Simulation summary

1. initially bare Si(100), with buckled dimers (p(2×2)), after adding 10.2 Cl per nm², one impact of a neutral 50 eV Ar atom, incident along the normal, aimed at a point 0.1 Å from the highest atom, which is Cl, on a line that passes 0.10 Å from Cl 1.0 Å above the top and 1.68 Å from Si at the top, slab at 0 K, at the moment of the greatest force on the projectile: PBEsol on r2SCAN geometries (remark: not checked against measurements; one trajectory, not a mean) relative potential energy (reference: substrate at rest, projectile far from the surface) 23.57 eV